[r2SCAN+rVV10] Cs2Pt3US6 (space group Fmmm): net magnetization = 0.2 μB per atom
[r²SCAN] BaPdAuZn (space group R3m): ε2^inter(0.5 eV) = 55, ε2^inter(0.75 eV) = 59, ε2^inter(1 eV) = 34, ε2^inter(1.25 eV) = 21, ε2^inter(1.5 eV) = 15, ε2^inter(2 eV) = 8.3